hexagonal SrHgPb in P63mc, (0001) surface, outermost layer Sr, subsurface Pb / r2SCAN / work function φ: 2.20 eV
Sc3C4 in P4/mnc, (101) surface, ending in ScC over C (out of ScC) and C / r2SCAN / work function φ: 2.93 eV
monoclinic Ba14Cu2In4N7 in P2/m, (012) surface, outermost layer BaCuN2, subsurface Ba / r2SCAN+rVV10 / work function φ: 2.15 eV
C15 ZrCo2 in Fd-3m, (100) surface, ending in half a plane of Zr over 2 Co / r2SCAN / work function φ: 3.73 eV